Computed values

Crystal  Symmetry  Case  Functional  Remark  Result
fluorite-type AuIn2  -  -  SCAN  -  density of states within about 0.2 eV of the Fermi energy 0.289 states/eV per atom; average vF 12.66 10⁵ m/s
D0a TaNi3  -  -2% uniaxial strain parallel to [100]  DFT (r2SCAN)  -  density of states within about 0.2 eV of the Fermi energy 0.589 states/eV per atom; E_strain 4.926 meV/atom; applied uniaxial stress (σ > 0 for tension) -6.413 GPa
trigonal Ni2AgCuSn4  No. 164  -  hybrid DFT (HSE06)  -  density of states within about 0.2 eV of the Fermi energy 0.293 states/eV per atom
tetragonal NbIrGa5  No. 123  at a pressure of 5 GPa  DFT-PBEsol  -  density of states within about 0.2 eV of the Fermi energy 0.461 states/eV per atom
monoclinic Mg3Y4Co2  No. 10  -0.75% uniaxial strain parallel to [100]  DFT (r2SCAN)  -  density of states within about 0.2 eV of the Fermi energy 0.793 states/eV per atom; E_strain 0.152 meV/atom; applied uniaxial stress (σ > 0 for tension) -0.247 GPa
orthorhombic SrLi2Pd  No. 63  -  MS-B86bl  -  density of states within about 0.2 eV of the Fermi energy 0.369 states/eV per atom
rhombohedral Co4Ag  No. 166  -  DFT-PBEsol  -  density of states within about 0.2 eV of the Fermi energy 0.911 states/eV per atom; spin polarization near EF -66.62 %; highest spin magnetic moment among all atomic sites 1.728 μB
trigonal Mn2Rh3Ge  No. 164  -  rVV10  -  density of states within about 0.2 eV of the Fermi energy 0.295 states/eV per atom; spin polarization near EF 74.52 %; GH 82.90 GPa; aggregate Young's modulus Y (VRH) 216.3 GPa; C11 307.9 GPa; C12 134.3 GPa
rhombohedral CoCu3Al3  No. 160  -  r²SCAN+rVV10  -  density of states within about 0.2 eV of the Fermi energy 0.428 states/eV per atom; spin polarization near EF -35.19 %; highest spin magnetic moment among all atomic sites 1.143 μB
tetragonal MgAl2Ga  No. 119  -  DFT (r2SCAN)  -  density of states within about 0.2 eV of the Fermi energy 0.329 states/eV per atom; average vF 13.12 10⁵ m/s
orthorhombic YGa  No. 63  -2% uniaxial strain parallel to [100]  hybrid DFT (HSE06)  -  density of states within about 0.2 eV of the Fermi energy 0.634 states/eV per atom; average vF 3.603 10⁵ m/s; E_strain 2.997 meV/atom; applied uniaxial stress (σ > 0 for tension) -1.975 GPa
tetragonal NbPbAs  No. 129  -  DFT-PBEsol  -  density of states within about 0.2 eV of the Fermi energy 0.501 states/eV per atom
monoclinic MnCoPt2Ni2  No. 10  -  hybrid DFT (HSE06)  -  density of states within about 0.2 eV of the Fermi energy 0.184 states/eV per atom; spin polarization near EF -0.19 %; highest spin magnetic moment among all atomic sites 4.096 μB
Fe5Ge  Cmmm  -  DFT-PBEsol  doubtful: it relaxed to a cell whose proportions differ from the given one's by over 8%  density of states within about 0.2 eV of the Fermi energy 1.006 states/eV per atom; spin polarization near EF -5.52 %; highest spin magnetic moment among all atomic sites 2.259 μB
monoclinic In4N2PAs  No. 8  -  hybrid DFT (HSE06)  -  density of states within about 0.2 eV of the Fermi energy 0.088 states/eV per atom
tetragonal Mn2Ir2Co2GaSi  No. 115  (001) in-plane biaxial strain of +0.75%  DFT (r2SCAN)  -  density of states within about 0.2 eV of the Fermi energy 0.331 states/eV per atom; spin polarization near EF 71.60 %; highest spin magnetic moment among all atomic sites 3.477 μB